Formula, Space group, System, Theory, Remark, me* [mₑ]
BN, P-6m2, "biaxial ε∥ = +1.5%, (0001) plane", LDA, "doubtful: the k-points may have missed a band edge, or a crossing of bands", 0.74
InAlN2, P3m1, -, PBE, -, 0.16
KYS2, R-3m, uniaxial [11-20] strain of +0.5%, LAK, doubtful, 0.59
CsBi, P2_1/c, shear strain of +6.75% between the [001] and [010] directions, PBE, -, 0.54
Hf2GeO6, Immm, -, PBE, -, 0.53
MgLa2O4, I4/mmm, uniaxial [110] strain of +2.4%, PBE, -, 0.58
Ba2LaNbO6, C2/m, -, PBEsol, -, 0.78
Pd3Nb2Se8, Pbam, -, PBEsol, -, 0.49
cubic LaAlO3, Pm-3m, uniaxial [110] strain of -3%, PBE, -, 0.54
HfZr3S8, P1, uniaxial [100] strain of -2.4%, PBE, -, 0.63
HfGeO4, I-4m2, -, AM05, -, 0.53
CuAlTe2, -, nanosheet, optB88-vdW, -, 0.20
SnSi4C5, P3m1, uniaxial [1-100] strain of -1%, GFN1-xTB (tight binding), doubtful, 0.68
YScGaN3, Imm2, -, revPBE, -, 0.37
SnZnSi2O6, C2/c, "biaxial ε∥ = +0.75%, (100) plane", PBEsol, -, 1.05
InB2N3, Amm2, -, LDA, -, 0.44
Lu2InGaO6, P-3m1, constrained to the Sc2InGaO6 lattice, mBJ, -, 0.40
ZrGeO4, P2/c, -, LDA+U, -, 1.56
Cs2Se, P6_3/mmc, under an applied pressure of 1 GPa, PBE, -, 0.28
Y3Sc2Ga3N8, Cm, -, r2SCAN+rVV10, -, 0.67
Cu2InGaO4, P2/m, -, r2SCAN, -, 0.50
NaInI2O6, Pc, "biaxial ε∥ = +1.5%, (001) plane", PBEsol, doubtful, 1.24
Al8P7As, Cm, -, PBE+D3(BJ), doubtful, 0.22
Sn2HfS5Se, P3m1, -, rev-vdW-DF2, -, 0.47